Simulation summary

Crystal	Method	Shortest distance across [Å]
film of CaBr2(100) on BAs(100)	r2SCAN+rVV10	2.09